Simulation summary

wurtzite Al0.67Sc0.33N(0001) film sandwiched between Ti-terminated TiN(111) electrodes under short-circuit conditions, N = 8 cation planes, zigzag-chain ordered alloy, rock-salt TiN electrodes strained to the film, abrupt, single domain, Mo monolayer in place of the first-plane electrode metal at the top interface, polarization pointing toward the bottom interface by TASK on r2SCAN+rVV10 geometries (remark: not checked against measurements; the electrode is strained by up to 5.6%; an electrode reconstructed) => shift of the top interface's electron barrier from the unmodified interface's 0.20 eV
a shorted capacitor of wurtzite Al0.67Sc0.33N (0001) between Mo(110) electrodes, 8 cation planes thick, ordered alloy with zigzag chains of the rarer cation, bcc Mo strained to fit the film, abrupt single-domain model, with W in place of the metal of the electrode's first plane at its top interface, polarized away from the top interface by TASK on r2SCAN+rVV10 geometries (remark: not checked against measurements) => shift of the top interface's electron barrier from the unmodified interface's -0.03 eV